| Crystal | System | Method | Remark | Length of the reacting H–C bond in the transition-state structure [Å] | Length of the reacting Mo–O bond in the transition-state structure [Å] | Length of the reacting O–H bond in the transition-state structure [Å] | Length of the reacting Mo–C bond in the transition-state structure [Å] |
|---|---|---|---|---|---|---|---|
| a-SiO<sub>2</sub> (4.1 OH/nm²) | reaction O-H* + Mo(cht)(CO)3 → O-Mo(CO)3(cht·H)* (Mo(cht)(CO)3 = tricarbonyl(cycloheptatriene)molybdenum) at a full inhibitor layer of butylphosphonic acid (bound by BuPO3H2 + OH* → PC4H10O3* + H2O; 3.4 per nm²), 1.45 nm² periodic slab model | r2SCAN+rVV10 | an unconfirmed saddle; one patch of a glass that a learned potential made; the slab has a lower form | 1.41 | 2.80 | 1.30 | 2.33 |